DFT (PBE) run on Ca3MgO4 (space group Pm-3m) (remark: doubtful: the cell and its end members may not have kept one structure) finished: CaO–MgO mixing energy (Fm-3m endmembers as reference) = 101.4 meV per atom